Computed values

formula & symmetry & case & functional & remark & result & observed \\
\hline
Sr$_{2}$Ru$_{4}$GaGeAs$_{2}$ & Amm2, orthorhombic & - & DFT (LDA) & - & N(E) within ~0.4 eV of E$_{F}$ 0.512 states/eV per atom; energy of mixing ΔE$_{mix}$ (reference states: SrRu$_{2}$GeAs and SrRu$_{2}$GaAs, both in space group I4mm) -1.585 meV per atom & - \\
Hf$_{6}$Mo$_{2}$WPd$_{3}$ & Cmmm, orthorhombic & - & DFT (LDA) & - & N(E) within ~0.4 eV of E$_{F}$ 0.697 states/eV per atom & - \\
ordered Sc$_{2}$Hf$_{0.5}$Ti$_{0.5}$Ir$_{3}$ & C2/m, monoclinic & -1% (100) biaxial strain & HSEsol & - & N(E) within ~0.4 eV of E$_{F}$ 0.277 states/eV per atom; strain energy 4.039 meV per atom; average in-plane normal stress (+ tensile, − compressive) -4.093 GPa & - \\
TiNbPd$_{4}$ & Cmmm, orthorhombic & - & r2SCAN+SOC & - & N(E) within ~0.4 eV of E$_{F}$ 0.472 states/eV per atom & - \\
ordered Mg$_{0.25}$Zn$_{1.75}$Ge & P$\bar{4}$3m, cubic & - & WC & - & N(E) within ~0.4 eV of E$_{F}$ 0.220 states/eV per atom & - \\
Mn$_{3}$ZnC & Pm$\bar{3}$m, cubic & - & mBEEF & - & N(E) within ~0.4 eV of E$_{F}$ 0.392 states/eV per atom; electron spin polarization in an energy window around E$_{F}$ -15.28 %; largest single-site spin moment (m$_{max}$) 3.469 Bohr magnetons & ordered moment = 1.6 μB (cubic, for Mn, ferromagnetic cubic phase, between 233 K and 380 K) \\
Sc$_{4}$Au$_{6}$LiCu & I4mm, tetragonal & - & HSEsol & - & N(E) within ~0.4 eV of E$_{F}$ 0.271 states/eV per atom & - \\
Ir3WO8 & Immm & - & TM & - & N(E) within ~0.4 eV of E$_{F}$ 0.434 states/eV per atom; electron spin polarization in an energy window around E$_{F}$ -0.34 %; largest single-site spin moment (m$_{max}$) 0.169 Bohr magnetons & - \\
MnFeAgAl$_{3}$ & I4/mmm, tetragonal & - & DFT-HSE06 & - & N(E) within ~0.4 eV of E$_{F}$ 0.246 states/eV per atom; electron spin polarization in an energy window around E$_{F}$ -29.15 %; largest single-site spin moment (m$_{max}$) 3.711 Bohr magnetons & - \\
LaSc2Al3N6 & P3m1 & - & LAK & - & N(E) within ~0.4 eV of E$_{F}$ 0.138 states/eV per atom & - \\
NbRu & Pmmn, orthorhombic & - & DFT-HSE06 & - & N(E) within ~0.4 eV of E$_{F}$ 0.937 states/eV per atom & - \\
ScCoFeGe$_{2}$ & F222, orthorhombic & - & DFT-HSE06 & doubtful: a missing or small moment may come from starting with too little spin, or none & N(E) within ~0.4 eV of E$_{F}$ 0.327 states/eV per atom & - \\
ordered WNbS$_{2}$Te$_{0.5}$Se$_{1.5}$ & Pm, monoclinic & - & DFT-HSE06 & - & N(E) within ~0.4 eV of E$_{F}$ 0.273 states/eV per atom & - \\
MgAuF4 & P21/c & - & DFT-HSE06 & - & N(E) within ~0.4 eV of E$_{F}$ 0.214 states/eV per atom & - \\
Ag2PbSTe2 & Cmc21 & - & MS2 & - & N(E) within ~0.4 eV of E$_{F}$ 0.514 states/eV per atom & - \\
ZrAu & P4/nmm, tetragonal & - & DFT-HSE06 & - & N(E) within ~0.4 eV of E$_{F}$ 0.431 states/eV per atom & - \\